Computed values

Calculations on Ca2AtBr3 (R-3m) with r²SCAN+rVV10 yield an electric field gradient V_zz at At of 10.9 ×10²¹ V/m², an At-site field-gradient asymmetry parameter of 0.00, an electric field gradient V_zz at Br of -3.07 ×10²¹ V/m², a Br-site field-gradient asymmetry parameter of 0.68, a Br quadrupolar coupling constant C_Q (absolute value) of 22.9 MHz and a highest ν_NQR(Br) of 12.3 MHz.